First-principles data

Q: What does GGA-PBEsol give for Ca2Co2CuO5 in Amm2 (remark: doubtful)?
A: The D(E) averaged from about 0.2 eV below to about 0.2 eV above E_F is 0.710 states/eV per atom and the electron spin polarization in an energy window around E_F is -57.61 %.

Task: estimate the HSE result for monoclinic FePt2Mn6 in C2/m, No. 12 (remark: not the ground state).
Answer: D(E) averaged from about 0.2 eV below to about 0.2 eV above E_F 0.372 states/eV per atom, electron spin polarization in an energy window around E_F -33.17 % and maximum local spin moment 4.242 μB

Q: What does rSCAN give for rhombohedral Ag3Cu2NiSn2 in R3m, No. 160?
A: The D(E) averaged from about 0.2 eV below to about 0.2 eV above E_F is 0.318 states/eV per atom.

Q: What does rev-vdW-DF2 give for Ca5Ag4Al in P4/mmm (remark: doubtful)?
A: The D(E) averaged from about 0.2 eV below to about 0.2 eV above E_F is 0.698 states/eV per atom.

Task: estimate the GGA-PBEsol result for hexagonal V2AlC in P6_3/mmc, No. 194 (constrained to the Ta2AlC lattice).
Answer: D(E) averaged from about 0.2 eV below to about 0.2 eV above E_F 0.730 states/eV per atom

Q: What does TM give for TaPd7 in I4/mmm (+1.5% biaxial strain in the (110) plane)?
A: The D(E) averaged from about 0.2 eV below to about 0.2 eV above E_F is 0.464 states/eV per atom.

Q: What does vdW-DF2 give for Sn2In2Te5 in P-3m1?
A: The D(E) averaged from about 0.2 eV below to about 0.2 eV above E_F is 0.418 states/eV per atom.

Q: What does GGA-PBEsol give for W2C in P-31m (-0.8% uniaxial strain along [0001])?
A: The D(E) averaged from about 0.2 eV below to about 0.2 eV above E_F is 0.563 states/eV per atom, the energy difference ΔE with respect to the unstrained lattice is 0.908 meV/atom and the uniaxial tensile stress (negative in compression) is -2.846 GPa.

Q: What does r2SCAN+rVV10 give for monoclinic Mo2STe3 in Pm, No. 6?
A: The D(E) averaged from about 0.2 eV below to about 0.2 eV above E_F is 0.261 states/eV per atom.

Q: What does HSE give for hexagonal BaZrAs2 in P6_3/mmc, No. 194 ((10-10)-plane biaxial strain: +0.5%)?
A: The D(E) averaged from about 0.2 eV below to about 0.2 eV above E_F is 0.101 states/eV per atom.

Task: estimate the vdW-DF-cx result for trigonal Nb2ZrSeTe5 in P3m1, No. 156.
Answer: D(E) averaged from about 0.2 eV below to about 0.2 eV above E_F 0.667 states/eV per atom

Q: What does r²SCAN give for KSc2Cl6 in P-31m?
A: The D(E) averaged from about 0.2 eV below to about 0.2 eV above E_F is 1.025 states/eV per atom.

Task: estimate the HSE result for orthorhombic In5P2Sb3 in Immm, No. 71.
Answer: D(E) averaged from about 0.2 eV below to about 0.2 eV above E_F 0.414 states/eV per atom

Q: What does GGA-PBEsol give for hexagonal CuZn2Ge in P6_3/mmc, No. 194 (constrained to the IrZn2Ge lattice)?
A: The D(E) averaged from about 0.2 eV below to about 0.2 eV above E_F is 0.315 states/eV per atom.

Task: estimate the SCAN result for trigonal Pt2In3 in P-3m1, No. 164.
Answer: D(E) averaged from about 0.2 eV below to about 0.2 eV above E_F 0.208 states/eV per atom

Q: What does optPBE-vdW give for rhombohedral NaRuBiSbO6 in R3, No. 146 ((0001)-plane biaxial strain: +1.2%)?
A: The D(E) averaged from about 0.2 eV below to about 0.2 eV above E_F is 0.477 states/eV per atom, the electron spin polarization in an energy window around E_F is -99.02 % and the maximum local spin moment is 0.790 μB.

Task: estimate the mBEEF result for hexagonal Hf3Zr3NiSb2 in P-62m, No. 189.
Answer: D(E) averaged from about 0.2 eV below to about 0.2 eV above E_F 0.690 states/eV per atom

Q: What does r²SCAN give for Sr2CuGa in R3m?
A: The D(E) averaged from about 0.2 eV below to about 0.2 eV above E_F is 0.756 states/eV per atom and the Fermi velocity averaged over the Fermi surface is 3.312 10⁵ m/s.

Q: What does optB86b-vdW give for tetragonal Nb2Ni in P4/nmm, No. 129 (constrained to the Nb2Pd lattice)?
A: The D(E) averaged from about 0.2 eV below to about 0.2 eV above E_F is 1.066 states/eV per atom.

Task: estimate the rev-vdW-DF2 result for ScIn2S4 in R-3m.
Answer: D(E) averaged from about 0.2 eV below to about 0.2 eV above E_F 0.496 states/eV per atom

Task: estimate the BEEF-vdW result for monoclinic TaWZrS6 in Cm, No. 8.
Answer: D(E) averaged from about 0.2 eV below to about 0.2 eV above E_F 0.387 states/eV per atom

Task: estimate the rMS-RPBEl result for PbHgS2 in Amm2 (at 4 GPa).
Answer: D(E) averaged from about 0.2 eV below to about 0.2 eV above E_F 0.243 states/eV per atom and Fermi velocity averaged over the Fermi surface 5.049 10⁵ m/s

Q: What does MVS give for tetragonal HfPdCu in I4mm, No. 107 ((110)-plane biaxial strain: -0.5%)?
A: The D(E) averaged from about 0.2 eV below to about 0.2 eV above E_F is 0.361 states/eV per atom and the Fermi velocity averaged over the Fermi surface is 5.228 10⁵ m/s.

Q: What does r2SCAN+SOC give for In4SeS in Amm2 (+1.5% biaxial strain in the (001) plane, other dimensions held)?
A: The D(E) averaged from about 0.2 eV below to about 0.2 eV above E_F is 0.210 states/eV per atom.